Calculated properties

Q: What does rev-vdW-DF2 give for an ordered monolayer of the silanetriol C11H26O4Si (O-H* + R-Si(OH)3 → O-Si(OH)2R* + H2O, R = 11-hydroxyundecyl) on α-cristobalite SiO2(101) with 4.9 single silanols per nm² (2.45 molecules per nm², 1 per cell) (remark: this kind of calculation missed its lab check; such tilts were far too large; the silanes aren't cross-linked)?
A: The inclination of the molecular tails to the surface normal is 63 deg.

Q: What does rev-vdW-DF2 give for an ordered monolayer of the sulfonic acid C18H38O3S (R-SO3H → RSO3* + ½ H2, R = octadecyl) on pristine Cu(111) (1-molecule cell, 4.55 molecules/nm²) (remark: this kind of calculation missed its lab check; such tilts were far too large)?
A: The inclination of the molecular tails to the surface normal is 39 deg.

Task: estimate the rev-vdW-DF2 result for an ordered monolayer of the thiol C8H18S (R-SH → RS* + ½ H2, R = octyl) on bare Mo(110) (4.77 molecules per nm², 1 per cell) (remark: this kind of calculation missed its lab check; such tilts were far too large).
Answer: inclination of the molecular tails to the surface normal 35 deg

Q: What does rev-vdW-DF2 give for an ordered monolayer of the alkene C10H20 (Ge-H* + R-CH=CH2 → Ge-CH2CH2R*, R = octyl) on 2×1 reconstruction of Ge(100) with one H at each end of every dimer (1-molecule cell, 3.13 molecules/nm²) (remark: this kind of calculation missed its lab check; such tilts were far too large)?
A: The inclination of the molecular tails to the surface normal is 59 deg.

Task: estimate the rev-vdW-DF2 result for an ordered monolayer of the phosphonic acid C10H6F17O3P (R-PO(OH)2 → RPO3H* + ½ H2, R = 1H,1H,2H,2H-perfluorodecyl) on pristine Ag(111) (1-molecule cell, 2.78 molecules/nm²) (remark: this kind of calculation missed its lab check; such tilts were far too large).
Answer: inclination of the molecular tails to the surface normal 49 deg

Task: estimate the rev-vdW-DF2 result for an ordered monolayer of the phosphonic acid C11H25O4P (R-PO(OH)2 → RPO3H* + H*, R = 11-hydroxyundecyl, H* on a surface anion) on bare (001) surface of the monoclinic polymorph of WO3 (1-molecule cell, 1.84 molecules/nm²) (remark: this kind of calculation missed its lab check; such tilts were far too large; protons moved, so the layer isn't quite the equation's product).
Answer: inclination of the molecular tails to the surface normal 70 deg

Q: What does rev-vdW-DF2 give for an ordered monolayer of the carboxylic acid C7H6O2 (R-COOH → RCOO* + H*, R = phenyl, H* on a surface anion) on bare (-111) surface of the monoclinic polymorph of HfO2 (1-molecule cell, 2.29 molecules/nm²) (remark: this kind of calculation missed its lab check; such tilts were far too large)?
A: The inclination of the molecular tails to the surface normal is 14 deg.

Task: estimate the rev-vdW-DF2 result for an ordered monolayer of the phosphonic acid C6H7O3P (R-PO(OH)2 → RPO3* + H2, R = phenyl) on pristine Co(0001) (1-molecule cell, 3.17 molecules/nm²) (remark: this kind of calculation missed its lab check; such tilts were far too large).
Answer: inclination of the molecular tails to the surface normal 11 deg